Q: What does PBEsol give for the point defect Cu_In (site 3 of 3) in rhombohedral indium telluride (In7Te10) (space group R32) (1 of 14 replaced)?
A: The energy of substitution is 0.8 eV.

Task: estimate the vdW-DF result for In substituting for Te in Te (space group P3121) (1 in 27) (remark: doubtful: it includes the strain energy of another functional's geometry).
Answer: energy of substitution 0.2 eV

Q: What does r²SCAN give for the point defect As_S (site 1 of 3) in hexagonal Ga2S3 (space group P61) (1 of 18 replaced)?
A: The energy of substitution is 1.9 eV.

Task: estimate the LDA result for the point defect Ge_N in rhombohedral MgCN2 (space group R-3m) (1 of 32 replaced) (remark: doubtful: it includes the strain energy of another functional's geometry).
Answer: energy of substitution 7.0 eV

Q: What does PET-OMat-S (machine-learned potential) give for the point defect Cd_Co in tetragonal intermetallic Ta2Co (space group I4/mcm) (1 of 8 replaced)?
A: The energy of substitution is 2.9 eV.

Q: What does MACE-MPA-0 (machine-learned potential) give for the point defect Nb_Sb (site 3 of 3) in hexagonal Sb2Te (1 of 24 replaced) (remark: doubtful: it includes the strain energy of another functional's geometry)?
A: The energy of substitution is 1.6 eV.

Task: estimate the HSE06 result for the point defect Pd_Ni in orthorhombic intermetallic MgNiSn2 (space group Cmmm) (1 of 9 replaced).
Answer: energy of substitution -0.9 eV

Task: estimate the PBEsol result for the point defect O_N (next to 4 Nb and 2 Zr) in orthorhombic ZrNbCN (space group Pmm2) (1 of 8 replaced).
Answer: energy of substitution -1.5 eV